Calculated properties

gaseous Hf(OMe)4(OH2)⁻, doublet, anion of: aquatetramethoxohafnium by ωB97X-D3(BJ) (remark: more diffuse functions might bind the anion more; the ion is at best metastable) -> maximum Hirshfeld spin on an individual OCH₃ fragment 0.19, Hirshfeld spin population on the aqua ligand 0.44